With optPBE-vdW, we obtain for Ga₃Al₃As₂Sb₄ in P3m1 ((101̄0) plane strained biaxially by -0.8%) a strain energy E_s of 1.220 meV/atom and an avg. in-plane stress (+ = tension) of -0.843 GPa.
Calculations on Rb2PbCd2Se4 in C2/m (at 2 GPa) with LDA yield an atomic volume of 27.2 Å3/atom.